{"formula": "TaTiCo6Al4", "sg": "Pmm2, orthorhombic", "case": "biaxially strained by -1% in the (001) plane", "xc": "PET-OMat-S (machine-learned potential)", "energy relative to the unstrained cell [meV/atom]": 1.371, "mean in-plane stress, positive in tension [GPa]": -1.745}
{"formula": "NbWSi4", "sg": "C2/m, monoclinic", "case": "biaxially strained by +1.5% in the (100) plane", "xc": "PET-OMat-S (machine-learned potential)", "energy relative to the unstrained cell [meV/atom]": 8.795, "mean in-plane stress, positive in tension [GPa]": 6.102}
{"formula": "PbSi2Ge3", "sg": "Cm, monoclinic", "case": "biaxially strained by +2.25% in the (100) plane", "xc": "MACE-MPA-0 (machine-learned potential)", "energy relative to the unstrained cell [meV/atom]": 5.220, "mean in-plane stress, positive in tension [GPa]": 1.451}
{"formula": "nickel dioxide", "case": "nanosheet, biaxial in-plane strain ε = -1.5%", "xc": "WC", "energy relative to the unstrained cell [meV/atom]": 5.711, "mean in-plane stress, positive in tension [N/m]": -2.866}
{"formula": "AgCuAl2", "sg": "R3m", "case": "+2% biaxial strain in the (11-20) plane, other dimensions held", "xc": "PET-MAD-S 1.6 (machine-learned potential)", "energy relative to the unstrained cell [meV/atom]": 8.147, "mean in-plane stress, positive in tension [GPa]": 4.133}
{"formula": "ZrAs2", "sg": "Pnma", "case": "+4.5% shear strain between [100] and [010]", "xc": "PET-MAD-S 1.6 (machine-learned potential)", "energy relative to the unstrained cell [meV/atom]": 10.54, "shear stress [GPa]": 3.891}
{"formula": "Cd5ZnS6", "sg": "P3m1, trigonal", "case": "ε_biax = +1% in the (0001) plane, all other strains zero", "xc": "PBEsol", "energy relative to the unstrained cell [meV/atom]": 2.000, "mean in-plane stress, positive in tension [GPa]": 1.324}
{"formula": "rhombohedral antimony triiodide", "case": "biaxially strained by +0.5% in the (0001) plane", "xc": "PET-OMat-S+D3(BJ) (machine-learned potential)", "energy relative to the unstrained cell [meV/atom]": 0.197, "mean in-plane stress, positive in tension [GPa]": 0.144}
{"formula": "wurtzite BeO", "sg": "P63mc", "case": "-1.5% uniaxial strain along [0001]", "xc": "Tersoff (force field)", "energy relative to the unstrained cell [meV/atom]": 2.570, "uniaxial stress, positive in tension [GPa]": -7.433}
{"formula": "SnGeSiN4", "sg": "P2_1/m, monoclinic", "case": "biaxially strained by -2% in the (001) plane", "xc": "MACE-MPA-0+D3(BJ) (machine-learned potential)", "energy relative to the unstrained cell [meV/atom]": 8.023, "mean in-plane stress, positive in tension [GPa]": -5.009}
{"formula": "Sr2TiTaO6", "sg": "P4/mmm, tetragonal", "case": "+3% strain applied along the [100] axis", "xc": "MACE-MPA-0 (machine-learned potential)", "energy relative to the unstrained cell [meV/atom]": 9.315, "uniaxial stress, positive in tension [GPa]": 7.392}
{"formula": "SnZrF6", "case": "sheet, -1% biaxial strain in its plane", "xc": "PET-OMat-S+D3(BJ) (machine-learned potential)", "energy relative to the unstrained cell [meV/atom]": 1.048, "mean in-plane stress, positive in tension [N/m]": -0.651}
{"formula": "CdMn2ZnTe4", "sg": "R3m", "case": "+1.6% uniaxial strain along [11-20]", "xc": "SevenNet-l3i5 (machine-learned potential)", "energy relative to the unstrained cell [meV/atom]": 0.819, "uniaxial stress, positive in tension [GPa]": 0.511}
{"formula": "BaPbTi2O6", "sg": "Amm2, orthorhombic", "case": "-1.6% strain applied along the [001] axis", "xc": "PBEsol", "energy relative to the unstrained cell [meV/atom]": 1.816, "uniaxial stress, positive in tension [GPa]": -2.663}
{"formula": "monoclinic hafnia", "case": "+1% strain applied along the [010] axis", "xc": "PBE", "energy relative to the unstrained cell [meV/atom]": 0.918, "uniaxial stress, positive in tension [GPa]": 2.600}
{"formula": "tungsten mononitride", "sg": "P6_3mc, hexagonal", "case": "ε_biax = +3% in the (0001) plane, all other strains zero", "xc": "MACE-MPA-0 (machine-learned potential)", "energy relative to the unstrained cell [meV/atom]": 38.60, "mean in-plane stress, positive in tension [GPa]": 15.37}
{"formula": "MgZn4O5", "sg": "C2/m, monoclinic", "case": "+1.5% strain applied along the [001] axis", "xc": "PET-OMAD-S (machine-learned potential)", "energy relative to the unstrained cell [meV/atom]": 1.637, "uniaxial stress, positive in tension [GPa]": 3.649}
{"formula": "EuCo2Si2", "sg": "I4/mmm, tetragonal", "case": "biaxially strained by -1% in the (001) plane", "xc": "MACE-MPA-0 (machine-learned potential)", "energy relative to the unstrained cell [meV/atom]": 2.060, "mean in-plane stress, positive in tension [GPa]": -2.094}
{"formula": "Tl2In2IClBr2", "sg": "P4mm", "case": "-3.6% uniaxial strain along [110], other dimensions held", "xc": "PBE", "energy relative to the unstrained cell [meV/atom]": 3.726, "uniaxial stress, positive in tension [GPa]": -0.966}
{"formula": "BST50", "sg": "P4mm, tetragonal", "case": "biaxially strained by -1.5% in the (001) plane", "xc": "PBEsol", "energy relative to the unstrained cell [meV/atom]": 5.769, "mean in-plane stress, positive in tension [GPa]": -4.930}
{"formula": "Pb2SnTiO6", "sg": "P4mm, tetragonal", "case": "biaxially strained by +2% in the (001) plane", "xc": "PBEsol", "energy relative to the unstrained cell [meV/atom]": 7.752, "mean in-plane stress, positive in tension [GPa]": 4.686}
{"formula": "Sb2SSeTe", "case": "nanosheet, biaxial in-plane strain ε = +3%", "xc": "PBE", "energy relative to the unstrained cell [meV/atom]": 13.21, "mean in-plane stress, positive in tension [N/m]": 2.326}
{"formula": "Ba2ZrTiO6", "sg": "P4/mmm, tetragonal", "case": "-1.6% strain applied along the [110] axis", "xc": "SevenNet-l3i5 (machine-learned potential)", "energy relative to the unstrained cell [meV/atom]": 2.700, "uniaxial stress, positive in tension [GPa]": -3.783}
{"formula": "Cu4ClI3", "sg": "Cm, monoclinic", "case": "+3.6% shear deformation between [001] and [010]", "xc": "PET-MAD-S 1.6 (machine-learned potential)", "energy relative to the unstrained cell [meV/atom]": 1.314, "shear stress [GPa]": 0.472}